r2SCAN gives Hf6ZnSn2 (P-62m) (remark: metallic, and in good metals electrons carry most of the heat) a bulk over shear modulus of 1.79, a longitudinal sound speed of 4.23 km/s, a transverse sound speed of 2.39 km/s, a mean sound speed of 2.66 km/s, a Debye temperature of 286 K and a minimum lattice thermal conductivity of 0.65 W/(m K). r2SCAN predicts that ScPdCuIn (F4̄3m) (remark: metallic, and in good metals electrons carry most of the heat) has a bulk over shear modulus of 2.89, a longitudinal sound speed of 4.64 km/s, a transverse sound speed of 2.26 km/s, a mean sound speed of 2.53 km/s, a Debye temperature of 294 K and a minimum lattice thermal conductivity of 0.77 W/(m K). r2SCAN predicts that Mn₂Ni₃Pd₃ (Pmmm) (remark: metallic, and in good metals electrons carry most of the heat) has a bulk over shear modulus of 2.19, a longitudinal sound speed of 5.35 km/s, a transverse sound speed of 2.85 km/s, a mean sound speed of 3.18 km/s, a Debye temperature of 402 K and a minimum lattice thermal conductivity of 1.1 W/(m K). r2SCAN+U gives BiFeCr₂O₈ (C2/m) a bulk over shear modulus of 2.07, a longitudinal sound speed of 7.03 km/s, a transverse sound speed of 3.81 km/s, a mean sound speed of 4.25 km/s, a Debye temperature of 571 K and a minimum lattice thermal conductivity of 1.7 W/(m K). r2SCAN predicts that La2Au3Sb (Fmmm) (remark: metallic, and in good metals electrons carry most of the heat) has a bulk over shear modulus of 2.59, a longitudinal sound speed of 3.36 km/s, a transverse sound speed of 1.70 km/s, a mean sound speed of 1.90 km/s, a Debye temperature of 193 K and a minimum lattice thermal conductivity of 0.44 W/(m K). r2SCAN+rVV10 gives HgIn2Se4 (I-4) a bulk over shear modulus of 2.13, a longitudinal sound speed of 2.98 km/s, a transverse sound speed of 1.60 km/s, a mean sound speed of 1.79 km/s, a Debye temperature of 174 K and a minimum lattice thermal conductivity of 0.37 W/(m K). r2SCAN+U gives Ba₃FeRhO₆ (R3̄c) a bulk over shear modulus of 2.22, a longitudinal sound speed of 5.28 km/s, a transverse sound speed of 2.80 km/s, a mean sound speed of 3.13 km/s, a Debye temperature of 378 K and a minimum lattice thermal conductivity of 0.99 W/(m K). r2SCAN gives Sr₃Rh₇P₂ (R3̄m) (remark: metallic, and in good metals electrons carry most of the heat) a bulk over shear modulus of 2.23, a longitudinal sound speed of 4.64 km/s, a transverse sound speed of 2.46 km/s, a mean sound speed of 2.75 km/s, a Debye temperature of 312 K and a minimum lattice thermal conductivity of 0.77 W/(m K).